First-principles data

crystal & symmetry & system & functional & remark & result \\
\hline
N2 O1 Se3 & Cc, no. 9 & - & SOGGA11 & - & calculated lowest direct bandgap 1.710 eV \\
Al2 Ga1 N4 Y1 & Cmmm, no. 65 & keeping the ScAl$_{2}$GaN$_{4}$ lattice & PBEsol & - & m$_{e}$* 0.40 m_e \\
Hf3 N4 Nb1 & Pmmm, no. 47 & - & r2SCAN & - & mean atomic volume 11.3 Å^3/atom \\
Al3 Fe5 & Cmmm, no. 65 & - & r2SCAN & doubtful: it relaxed to a cell whose proportions differ from the given one's by over 8% & electronic DOS in a window of about ±0.2 eV centered on the Fermi energy 0.682 states/eV per atom; spin polarization near the Fermi level -43.94 %; maximum site-projected spin moment 2.761 μB \\
C4 Cr2 Ta1 Ti1 & R-3m, no. 166 & keeping the ZrTaCr$_{2}$C$_{4}$ lattice & r2SCAN & - & electronic DOS in a window of about ±0.2 eV centered on the Fermi energy 0.317 states/eV per atom; spin polarization near the Fermi level 54.12 %; maximum site-projected spin moment 2.495 μB \\
Fe3 Si1 W2 & P6$_{3}$/mmc, no. 194 & FM configuration & HSE06 & - & electronic DOS in a window of about ±0.4 eV centered on the Fermi energy 0.187 states/eV per atom; spin polarization near the Fermi level 8.83 %; maximum site-projected spin moment 2.713 μB \\
Hf2 O6 Pb1 Sr1 & Imm2, no. 44 & biaxially strained by +0.75% in the (100) plane & HSE06 & - & calculated E$_{gap}$ 4.72 eV \\
Co10 Cu2 Mo1 W3 & P4/mmm, no. 123 & at 5 GPa & PBEsol & doubtful: a reported test of magnetic order or of stability may not show what is said of it & net spin moment 0.12 μ_B/atom \\
Ba1 Ca1 O6 Ru2 & P3m1, no. 156 & - & PBEsol & - & calculated E$_{gap}$ 0.00 eV \\
Au1 Br4 Cl2 Cu1 Rb2 & I4/mmm, no. 139 & at 0.5 GPa & r2SCAN & - & mean atomic volume 29.3 Å^3/atom \\
Ni1 Pt5 Zn4 & P4/mmm, no. 123 & - & MACE-MPA-0 (machine-learned potential) & - & mean atomic volume 14.3 Å^3/atom \\
Ba1 Cr2 O5 & Pmmn, no. 59 & ε_[001] = +1.5%, uniaxial & r2SCAN+rVV10 & - & E(ε) − E(0) 0.340 meV/atom; uniaxial stress (tension positive) 0.543 GPa \\
Ni3CoSn3 & Cm & - & PBEsol & - & mean atomic volume 15.7 Å^3/atom \\
C4H12Br2CuN20 & P4nc & - & SevenNet-l3i5+D3(BJ) (machine-learned potential) & - & ΔE$_{f}$ -0.08 eV atom⁻¹ \\
Br2 Cl1 V1 & Ama2, no. 40 & keeping the TiBr$_{2}$Cl lattice & LDA & - & net spin moment 0.39 μ_B/atom \\
Al2 Cr1 Ni1 Rh4 & P4/mmm, no. 123 & - & PBEsol & - & mean atomic volume 12.9 Å^3/atom \\
Ca2 Ge1 Nb2 Sn1 & Cmcm, no. 63 & ε_[010] = -1%, uniaxial & r2SCAN & - & largest Sn–ligand distance in the first coordination shell 3.318 Å; average lateral strain 0.206 % \\
titanite-type CaSi$_{2}$O$_{5}$ & - & - & BLYP & - & m$_{e}$* 0.48 m_e \\
H1 K1 O2 Si1 & Cmcm, no. 63 & - & r2SCAN & - & mean atomic volume 23.1 Å^3/atom \\
osmium tetraoxide & C2/c, no. 15 & at 1.5 GPa & HSE06+D3 & doubtful: two programs disagree under rev-vdW-DF2 & calculated E$_{gap}$ 4.55 eV \\
Ba3 Nb1 O9 Sr1 Ta1 & P3m1, no. 156 & biaxially strained by +2% in the (0001) plane & evGW@r2SCAN & - & calculated lowest direct bandgap 5.435 eV \\
Ba2 Se3 Sr2 Te1 & I4/mmm, no. 139 & - & LDA & - & harmonic mean of the directional hole effective masses 0.386 m_e \\
Al3 Co3 Cu1 & R3m, no. 160 & ε_[0001] = +1.5%, uniaxial & PBEsol & doubtful & electronic DOS in a window of about ±0.2 eV centered on the Fermi energy 0.712 states/eV per atom; spin polarization near the Fermi level -34.28 %; maximum site-projected spin moment 1.710 μB; E(ε) − E(0) 2.216 meV/atom; uniaxial stress (tension positive) 3.729 GPa \\
Li3LaAs2 & P-3m1 & - & r2SCAN+SOC & - & m$_{e}$* 0.33 m_e \\
C13H12Cl2N2OZn & P-1 & - & PBEsol+D3(BJ) & - & calculated E$_{gap}$ 2.20 eV \\
Br3 Cl2 Cs2 Ge1 I1 & Cm, no. 8 & - & HSE06 & - & m$_{e}$* 0.39 m_e \\
LiIn3Sb2Te2 & P-4m2 & - & SCAN+rVV10 & - & harmonic mean of the directional hole effective masses 0.116 m_e \\
As1 Au1 Cs2 & Cmcm, no. 63 & - & SevenNet-0 (machine-learned potential) & - & ΔE$_{f}$ -0.53 eV atom⁻¹ \\
As1 Ga2 Sb1 & Aem2, no. 39 & - & r2SCAN & - & lattice parameter a 8.364 Å; cell length b 8.355 Å; cell length c 11.76 Å; ρ 5.434 g/cm3; mean nearest-neighbor separation 2.507 Å \\
Ir9 Mo1 V2 & P4/mmm, no. 123 & - & PBEsol+DMFT & - & largest screened d-shell local moment in the paramagnetic phase 0.217 μB; largest instantaneous d-shell moment m$_{inst}$ 1.827 μB; QP mass enhancement 1.123 \\
Co4 Ir1 Ta1 & F-43m, no. 216 & - & optB88-vdW & - & ΔE$_{f}$ -0.21 eV atom⁻¹ \\
Be1 Se4 Zn3 & P-43m, no. 215 & ε_[001] = +3%, uniaxial & MS-B86bl & - & harmonic mean of the directional hole effective masses 0.339 m_e; E(ε) − E(0) 5.052 meV/atom; uniaxial stress (tension positive) 2.093 GPa \\